DFT results

r2SCAN run on Na3NpO4(OH)2·2H2O (P21/c) finished: H 1s electron count per atom (filled states) = 0.3, normalized first moment of the occupied H 1s projected density of states about the VBM = -6.34 eV
r2SCAN run on In3Ag8Sr (R3m) finished: Ag 4d electron count per atom (filled states) = 9.8, occupied Ag 4d band center relative to the Fermi level = -4.86 eV, In 5s electron count per atom (filled states) = 1.5, occupied In 5s band center relative to the Fermi level = -4.97 eV, In 5p electron count per atom (filled states) = 2.3, occupied In 5p band center relative to the Fermi level = -2.75 eV
r2SCAN run on Zr3Zn3Al (Imm2) finished: Zr 4d electron count per atom (filled states) = 3.4, occupied Zr 4d band center relative to the Fermi level = -1.58 eV, Zn 3d electron count per atom (filled states) = 9.9, occupied Zn 3d band center relative to the Fermi level = -7.24 eV, Al 3p electron count per atom (filled states) = 2.8, occupied Al 3p band center relative to the Fermi level = -2.69 eV
r2SCAN+rVV10 run on RbTl2PaCl8 (P2/m) finished: Pa 5f electron count per atom (filled states) = 1.6, normalized first moment of the occupied Pa 5f projected density of states about the VBM = -2.48 eV, Cl 3p electron count per atom (filled states) = 5.3, normalized first moment of the occupied Cl 3p projected density of states about the VBM = -2.38 eV
r2SCAN run on Hf5Zr5Ga6 (Amm2) finished: Ga 4p electron count per atom (filled states) = 2.5, occupied Ga 4p band center relative to the Fermi level = -1.94 eV
r2SCAN run on AuAg2PdMg4 (R-3m) finished: Pd 4d electron count per atom (filled states) = 9.7, occupied Pd 4d band center relative to the Fermi level = -3.02 eV, Ag 4d electron count per atom (filled states) = 9.9, occupied Ag 4d band center relative to the Fermi level = -5.45 eV, Au 5d electron count per atom (filled states) = 9.8, occupied Au 5d band center relative to the Fermi level = -5.07 eV
r2SCAN+rVV10 run on Rb2ZnI4 (rubidium tetraiodozincate) (P21/m) finished: Rb 4p electron count per atom (filled states) = 6.0, normalized first moment of the occupied Rb 4p projected density of states about the VBM = -10.02 eV, Zn 3d electron count per atom (filled states) = 10, normalized first moment of the occupied Zn 3d projected density of states about the VBM = -6.03 eV, I 5p electron count per atom (filled states) = 5.6, normalized first moment of the occupied I 5p projected density of states about the VBM = -1.20 eV
r2SCAN+U+rVV10 run on N2H8CrF6 (P-3m1) finished: N 2p electron count per atom (filled states) = 4.2, normalized first moment of the occupied N 2p projected density of states about the VBM = -6.82 eV, H 1s electron count per atom (filled states) = 0.4, normalized first moment of the occupied H 1s projected density of states about the VBM = -6.87 eV, Cr 3d electron count per atom (filled states) = 3.7, normalized first moment of the occupied Cr 3d projected density of states about the VBM = -3.27 eV
r2SCAN run on Pd4La2SbAs3 (P-4m2) finished: Sb 5s electron count per atom (filled states) = 1.6, occupied Sb 5s band center relative to the Fermi level = -9.82 eV, Sb 5p electron count per atom (filled states) = 3.3, occupied Sb 5p band center relative to the Fermi level = -3.90 eV, As 4s electron count per atom (filled states) = 1.6, occupied As 4s band center relative to the Fermi level = -11.47 eV
r2SCAN run on LaAgZnAl2 (I-4m2) finished: La 5d electron count per atom (filled states) = 2.3, occupied La 5d band center relative to the Fermi level = -1.87 eV, La 4f electron count per atom (filled states) = 0.1, occupied La 4f band center relative to the Fermi level = -1.49 eV, Ag 4d electron count per atom (filled states) = 9.7, occupied Ag 4d band center relative to the Fermi level = -5.39 eV
r2SCAN run on Zn3Zr (Pmmn) finished: Zr 4d electron count per atom (filled states) = 3.7, occupied Zr 4d band center relative to the Fermi level = -1.59 eV, Zn 3d electron count per atom (filled states) = 9.9, occupied Zn 3d band center relative to the Fermi level = -7.36 eV
r2SCAN+U run on V2CrO6 (P42/mnm) finished: Cr 3d electron count per atom (filled states) = 4.0, occupied Cr 3d band center relative to the Fermi level = -3.41 eV, V 3d electron count per atom (filled states) = 2.9, occupied V 3d band center relative to the Fermi level = -4.60 eV, O 2p electron count per atom (filled states) = 4.9, occupied O 2p band center relative to the Fermi level = -4.47 eV